Simulation summary

According to DD-PBE0 on HSE06 geometries, an Ag(Hf) center in ordered Hf0.5Zr0.5O2 [Pc, No. 7] (polar orthorhombic phase, Hf and Zr in alternate (001) planes, charge 0, spin 1/2, about C1 symmetry, nucleus: Ag with 5 O at 1.99 to 2.53 Å, part of the defect, 2.53 Å from the atom with the most spin) (remark: transition-metal guests' couplings missed their lab check; the orbital term is left out, and may be large) has an axial ¹⁰⁷Ag hyperfine coupling b (A∥ = a + 2b) of -3.88 MHz.